DFT results

HSE06 (relaxed in HSE06) run on interstitial H in amorphous In-Zn oxide (In:Zn = 1:1), 162-atom sample no. 6, Fermi level at the conduction band minimum, against ½H2 (remark: a learned potential made the glass; not checked against measurements) finished: formation energy at the most stable site (charge +1) = -1.20 eV, formation energy at the most stable site (charge -1, counting only the hydride at -1) = 0.51 eV
binary-encounter-Bethe (BEB) theory on Hartree-Fock orbitals with an ωB97M-V threshold run on gaseous GeH2Br, name: bromogermyl radical (remark: not checked against measurements) finished: electron-impact ionization rate coefficient (Maxwellian electrons, kT = 2 eV) = 3.5e-16 m³/s, electron-impact ionization rate coefficient (Maxwellian electrons, kT = 3 eV) = 2.6e-15 m³/s, electron-impact ionization rate coefficient (Maxwellian electrons, kT = 5 eV) = 1.5e-14 m³/s, electron-impact ionization rate coefficient (Maxwellian electrons, kT = 10 eV) = 7.1e-14 m³/s
ωB97X-D3(BJ) run on gaseous TiF2(NMe2), name: (dimethylamido)difluorotitanium finished: zero-point energy = 2.351 eV
HSE run on orthorhombic SrIrIn4 (Pmma), r²SCAN geometry, b < c < a setting finished: ballistic conductance per area (across the (111) plane) = 0.283 ×10¹⁵ S/m²
GGA-PBEsol run on TiO2 (anatase, 16 f.u.) with 2 of the Ti sites occupied by Dy and 1 of the O sites vacant, stress-free P1 structure, lowest-energy arrangement identified, parent anatase axes, a ≤ b (remark: not checked against measurements; the anatase cell is probably only metastable; functionals disagree on whether it's polar; includes local shifts around the defects) finished: mean polar displacement of Ti along a = 0.008 Å, mean polar displacement of Ti along b = 0.010 Å, mean polar displacement of Ti along c = 0.011 Å
PBEsol ΔSCF on r2SCAN+rVV10 geometries run on adsorbate-free Ru(0001), surface Ru atom (bonded to 9 Ru, and to C of the adsorbate; level with the adsorbate-free surface's top heavy atom; one of 3 alike) beside intact adsorbed aniline, adsorbate coverage of 0.99 per nm² (remark: its lab check passed, but had no case like this) finished: core-level Ru 3d5/2 binding energy (from the Fermi level, calibrated to one measured line) = 279.77 eV, core-level Ru 3d5/2 binding-energy shift (relative to the substrate's own line) = -0.23 eV
r2SCAN+rVV10 run on bixbyite-structure In2O3(111) fluorinated to 3.4 F per nm², reaction In(C2H5)2* + F* + C2H6(g) → In(C2H5)3* + HF(g) at a top In atom (originally bonded to 3 O and 3 F), 1.78 nm² slab cell (remark: not checked against measurements; a state may be metastable) finished: reaction energy of the ligand's uptake = 2.45 eV
rev-vdW-DF2 run on Si-terminated hexagonal MoSi2(10-11) with adsorbed SiBr2I2 finished: zero-point energy change on adsorption = 0.02 eV, net Bader charge on the adsorbate = 0.01 e, work function change on adsorption (one adsorbate per 1.07 nm²) = -0.21 eV, highest harmonic wavenumber of the adsorbate = 455 cm-1